{"compound": "NiCu", "space_group": "Amm2", "method": "DFT (PBEsol)", "theoretical energy gap [eV]": 0.0}
{"compound": "tin monosulfide (SnS)", "space_group": "#11", "experiment": "SnS (orthorhombic, Pnma): band gap = 1.08 eV (single crystal, 300 K, indirect, optical absorption)", "method": "hybrid DFT (HSE06)", "theoretical energy gap [eV]": 0.7}
{"compound": "ordered Sn0.5Si0.125Ge0.375", "space_group": "#25", "system": "+6.75% shear strain between [001] and [100]", "method": "DFT (r2SCAN)", "theoretical energy gap [eV]": 0.0}
{"compound": "CoNiSi2", "space_group": "Pmc21", "method": "hybrid DFT (HSE06)", "theoretical energy gap [eV]": 0.0}